Calculations on cubic inverse perovskite Ca3GeO with sX-LDA yield a theoretical gap between filled and empty levels of 0.109 eV. With DFT (r2SCAN), we obtain for the monoclinic SrAsH (110) surface (space group P21/m) (12.6 Å thick layer) a surface energy of 0.37 J/m². With hybrid DFT (HSE06), we obtain for a neutral N vacancy (V_N) (site 2 of 3) in monoclinic Sc6N5 (space group C2/m) (33-atom simulation cell, Sc-rich chemical potentials) (remark: doubtful: it includes the strain energy of another functional's geometry) a formation energy of 0.36 eV. With SOGGA, we obtain for the tetragonal NpOSe (100) surface (space group P4/nmm) (7.6 Å thick layer) (remark: doubtful) a work function of 4.42 eV. With r2SCAN+D3(BJ), we obtain for a neutral Ti self-interstitial (Ti_i) in monoclinic TiBr2 (titanium dibromide) (space group C2/m) (36-atom simulation cell, Ti-rich chemical potentials) a formation energy of 1.30 eV. Calculations on the (110) surface of Ag2ClBr (space group I-42d) (6.4 Å film) with DFT (PBEsol) yield a theoretical smallest direct gap of 1.949 eV. With PET-OMat-S (machine-learned potential), we obtain for rhombohedral CaZnAsH (space group R-3m) a shear modulus (Hill average) of 39.41 GPa, a Young's modulus (Hill average) of 95.07 GPa, an elastic constant C11 of 118.5 GPa, an elastic constant C12 of 30.87 GPa, an elastic constant C13 of 24.69 GPa and an elastic constant C33 of 92.28 GPa. Calculations on orthorhombic Pt3ZnSb2 (space group Cmcm) with vdW-DF2 yield a volume of 22.2 Å³ per atom. With DFT (r2SCAN), we obtain for the (10-10) surface of YbAuIn (space group P-62m) (6.7 Å film) a mean distance to the nearest neighbour of 2.901 Å, a distance between the film's outermost nuclei of 5.144 Å and a shortest distance between two atoms of 2.837 Å. With hybrid DFT (HSE06), we obtain for a neutral Sc-on-Ag antisite in Sc2AgSi2 (space group P4/mbm) (30-atom cell, from the pure elements) (remark: doubtful: it includes the strain energy of another functional's geometry) a formation energy of -0.45 eV. With TM, we obtain for the Z-phase TaCrN (100) surface (6.0 Å thick layer) (remark: doubtful: it includes the strain energy of another functional's geometry) a surface energy of 3.74 J/m². With hybrid DFT (HSE06), we obtain for a neutral Mg vacancy (site 2 of 2) in Sr2Mg2Sb3 (space group P-1) (28-atom cell) a theoretical widest gap near the Fermi level of 0.770 eV and a theoretical gap between filled and empty levels of 0.000 eV. Calculations on P replacing O (P_O) (site 2 of 3) in tetragonal Sr2SnO4 (strontium orthostannate) (space group P42/ncm) (1 in every 16 substituted) with hybrid DFT (HSE06) (remark: doubtful: it includes the strain energy of another functional's geometry) yield a substitution energy of 7.25 eV. Calculations on orthorhombic Y2AgSe (space group Cmcm) with DFT (PBEsol) yield a bulk modulus of 79 GPa. Calculations on S replacing Se (S_Se) (site 3 of 7) in triclinic Nb2W2Se7Te (space group P1) (1 in every 14 substituted) with rVV10 yield a density of states within about 0.4 eV of the Fermi level of 0.549 states/eV per atom. Calculations on the cubic AgCd (110) surface (space group Pm-3m) (7.0 Å thick layer) with DFT-LDA (remark: doubtful: the cells may differ in a second way, such as a distortion that only some of them made, so their differences needn't come from the stated change) yield a work function of 4.69 eV.